DFT results

Q: What does r²SCAN give for CsS₂IO₈ (C2/m, no. 12)?
A: The avg. Bader charge (Cs) is 0.94 e, the avg. Bader charge (S) is 4.00 e, the avg. Bader charge (I) is 1.74 e and the avg. Bader charge (O) is -1.33 e.

Task: estimate the r2SCAN+rVV10 result for C₉H₆Cl₄N₄O₂ (P1̄, no. 2).
Answer: avg. Bader charge (C) 0.65 e, avg. Bader charge (H) 0.43 e, avg. Bader charge (O) -1.20 e, avg. Bader charge (N) -1.32 e and avg. Bader charge (Cl) -0.20 e

Q: What does r²SCAN give for Cs₂Zn₃RhF₁₂ (R3̄m, no. 166)?
A: The avg. Bader charge (Cs) is 0.95 e, the avg. Bader charge (Zn) is 1.55 e, the avg. Bader charge (Rh) is 1.97 e and the avg. Bader charge (F) is -0.71 e.

Task: estimate the r²SCAN result for Ni₃Rh₂Te₈ (C2/m, no. 12).
Answer: avg. Bader charge (Ni) 0.12 e, avg. Bader charge (Rh) -0.19 e and avg. Bader charge (Te) 0.00 e